Simulation summary

According to GLLB-SC, monoclinic HfAl2F8 (space group C2/m) (-1% biaxial strain in the (010) plane) has a theoretical electronic band gap of 4.92 eV.